[PBEsol on rescaled r²SCAN geometries] Ir [Fm-3m], (111) cleavage through a layer of substitutional P on Ir sites, 3.91 P per nm² or 1 per 4 primitive cells of the plane, neutral cell, cut between atomic planes 2.22 Å apart (remark: not checked against measurements): relaxed W_sep (total for the two surfaces) = 4.48 J/m^2
[RPBE on rescaled r²SCAN geometries] Cu [Fm-3m], cleavage through a sheet of Cd on Cu sites in the (100) plane, 3.92 Cd per nm² or 1 per 4 primitive cells of the plane, neutral cell, cut between atomic planes 1.79 Å apart (remark: not checked against measurements): relaxed W_sep (total for the two surfaces) = 1.956 J/m^2